Formula, Space group, System, Theory, Remark, Result
orthorhombic CsHg₂GaTe₄, #23, "(001) face, film 9.4 angstroms in thickness", rMS-RPBEl, -, ionization energy 5.31 eV
trigonal Sr₂LaFe₃O₉, #164, "substitutional ruthenium impurity at the iron site (site 1 of 2), 1 out of 9", r2SCAN+rVV10, -, average DOS within approximately ±0.4 eV of the Fermi level 0.214 states/eV per atom; spin polarization ratio near the Fermi energy -18.29 %; total spin magnetic moment of the cell 35.23 μB; max. atomic spin moment m_s 3.439 μB
hexagonal Ca₅ZnPb₃, #193, -, HSE03, -, calculated VBM–CBM gap 0.00 eV
AuGaTe2, Ibam, "sheet, 2 layers", SCAN, -, conduction band minimum below the vacuum level 4.54 eV
orthorhombic lead dioxide, #62, "substitutional yttrium impurity at the lead site, 1 out of 8", r2SCAN, -, energy of substitution -5.58 eV
Ta4Cu3, P6/mmm, -, PBEsol, -, average DOS within approximately ±0.4 eV of the Fermi level 0.793 states/eV per atom
monoclinic Li₁₁MgNi₄Ag₂, #8, -, MACE-MPA-0 (machine-learned potential), -, mean atomic volume 14.3 Å³/atom
TaZn3, P63/mmc, "(0001) surface, 11.1 Å film", PET-MAD-S 1.6 (machine-learned potential), -, surface energy γ 1.83 J/m^2
tetragonal Pb₃SnSe₄, #139, "(100) face, film 9.1 angstroms in thickness", r2SCAN+rVV10, -, conduction band minimum below the vacuum level 3.65 eV
Co7Si, Fm-3m, "Sb substituting for Si, 1 in 4", optB88-vdW, -, average DOS within approximately ±0.4 eV of the Fermi level 1.401 states/eV per atom; spin polarization ratio near the Fermi energy -37.64 %; max. atomic spin moment m_s 1.472 μB
monoclinic Y₆SiTe₃S₂, #12, -, r2SCAN+SOC, -, average DOS within approximately ±0.4 eV of the Fermi level 0.363 states/eV per atom
trigonal Ti₂NbRu₆Al₃, #164, -, r2SCAN, -, lattice parameter along the a axis 4.304 Å; unit-cell edge length c 10.54 Å
rhombohedral silicon monotelluride, #166, -, r2SCAN+rVV10, -, lattice parameter along the a axis 3.857 Å; unit-cell edge length c 23.98 Å; crystallographic density D_x 5.022 g/cm^3; mean distance to the closest neighbouring atom 2.673 Å; avg. interlayer spacing 7.992 Å
rhombohedral BaGdO₂, #166, "(112̄0) face, film 7.1 angstroms in thickness", PBEsol, -, mean distance to the closest neighbouring atom 2.327 Å; slab thickness d between the centres of the outermost atoms 6.291 Å; shortest nearest-neighbor distance 2.176 Å
monoclinic Li₂In₂STe₃, #5, "substitutional bismuth impurity at the tellurium site (site 1 of 2), 1 out of 12", r2SCAN, -, lattice parameter along the a axis 13.50 Å; unit-cell edge length b 6.406 Å; unit-cell edge length c 6.266 Å; average bond length at the dopant site (4 nearest neighbors) 2.946 Å; atomic volume change ΔΩ/Ω_0 0.578 %
trigonal HgZn₅S₆, #156, "substitutional phosphorus impurity at the sulfur site (site 5 of 6), 1 out of 24", MACE-MPA-0 (machine-learned potential), -, energy of substitution 1.51 eV
tetragonal LaYInGa, #99, "(110) face, film 5.2 angstroms in thickness", PBEsol, -, average DOS within approximately ±0.2 eV of the Fermi level 0.869 states/eV per atom
tetragonal Tl₂WBr₆, #87, "(101) face, film 17.6 angstroms in thickness", r2SCAN, -, vacuum work function 4.64 eV
rhombohedral MgCd₅Se₆, #146, "substitutional sulfur impurity at the selenium site (site 2 of 4), 1 out of 12", r2SCAN0, -, calculated largest gap near E_F 2.862 eV; calculated energy gap between occupied and unoccupied states 2.862 eV
In3Ga4P4As3, R3m, "Sb substituting for P (next to 4 In), 1 in 12", r2SCAN, -, lattice parameter along the a axis 4.074 Å; unit-cell edge length c 70.24 Å; average bond length at the dopant site (4 nearest neighbors) 2.728 Å; atomic volume change ΔΩ/Ω_0 1.628 %
tetragonal lithium peroxide, #136, "substitutional magnesium impurity at the lithium site, 1 out of 16", PBEsol, -, total spin magnetic moment of the cell 1 μB; max. atomic spin moment m_s 0.387 μB
hexagonal Fe₃GaSn₂, #191, -, PBEsol, -, max. atomic spin moment m_s 1.933 μB
tetragonal Fe₄Pt, #87, "(110) face, film 9.2 angstroms in thickness", PBEsol+DMFT, -, largest long-lived d-shell local moment in the paramagnetic state 2.811 μB; maximum instantaneous local moment of a d shell 2.925 μB
CrPd2O6, C2/m, "sheet, 2 layers", rVV10, -, vacuum work function 7.34 eV
monoclinic CoSBr, #12, "free-standing 2D crystal, 2-layer-thick film", r2SCAN, -, conduction band minimum below the vacuum level 4.89 eV
trigonal SrRuIrO₆, #149, "neutral krypton interstitial defect, 27-atom supercell", r2SCAN+D3(BJ), doubtful, total spin magnetic moment of the cell 3 μB; max. atomic spin moment m_s 1.399 μB
monoclinic TaMoS₂Se₂, #10, "free-standing 2D crystal, thickness 1 layer", HSEsol, -, calculated VBM–CBM gap 0.00 eV
Sc3Rh2In3, P-62m, "Sn substituting for In, 1 in 9", r2SCAN, -, average DOS within approximately ±0.4 eV of the Fermi level 0.574 states/eV per atom
tetragonal Zr₄TiMn₇V₄, #107, -, MACE-MPA-0 (machine-learned potential), -, B_0 122 GPa
cubic MgAgBi, #216, -, HSE06, -, calculated VBM–CBM gap 0.00 eV
ScRu2Ga2, P4/mbm, "(100) surface, 3.5 Å film", MACE-MPA-0 (machine-learned potential), -, surface energy γ 1.66 J/m^2
monoclinic LaBS₃, #12, "substitutional silicon impurity at the boron site, 1 out of 8", LDA, doubtful: it includes the strain energy of another functional's geometry, energy of substitution 0.77 eV